Calculations on BeSiN2 [Pmc21, no. 26] with r²SCAN yield a shear modulus of 189 GPa and an E of 451 GPa.